DFT results

Task: estimate the r²SCAN+U result for monoclinic Rb3CeF6 in #14.
Answer: mean Bader basin volume (Rb) 27.1 Å³, mean Bader basin volume (Ce) 18.5 Å³ and mean Bader basin volume (F) 19.2 Å³

Task: estimate the r2SCAN result for Y3RhIrPtZn3 in P-6.
Answer: mean Bader charge (Y) 1.71 e, mean Bader charge (Rh) -1.29 e, mean Bader charge (Ir) -1.97 e, mean Bader charge (Pt) -1.79 e and mean Bader charge (Zn) -0.03 e

Q: What does r²SCAN+rVV10 give for InSn2Se4 in I-42d?
A: The mean Bader basin volume (In) is 19.9 Å³, the mean Bader basin volume (Sn) is 21.5 Å³ and the mean Bader basin volume (Se) is 33.2 Å³.

Task: estimate the r²SCAN+U+rVV10 result for rhombohedral NiSnF6·6H2O in #148.
Answer: electron mass (in the ab plane) 0.74 m_e and electron mass (along c) 0.70 m_e

Q: What does r2SCAN give for CaRhP in P213?
A: The nearest neighbours (Rh–P) is 2.25 Å and the nearest neighbours (Ca–P) is 3.03 Å.

Task: estimate the r²SCAN+rVV10 result for monoclinic Rb3SmEr2S6 in #12.
Answer: electrons per atom (filled shells, Rb 4p) 6.0, band centre from the valence band top (filled shells, Rb 4p) -10.14 eV, electrons per atom (filled shells, Sm 5d) 1.8, electrons per atom (filled shells, Er 5d) 1.8, electrons per atom (filled shells, S 3p) 4.9 and band centre from the valence band top (filled shells, S 3p) -1.43 eV

Task: estimate the r2SCAN result for tetragonal Co8Pt in #139.
Answer: volume 11.4 Å³/atom

Task: estimate the r²SCAN+rVV10 result for cubic K3AsS3 in #198.
Answer: elastic constant (C11) 33.7 GPa, elastic constant (C12) 12.9 GPa and elastic constant (C44) 10.0 GPa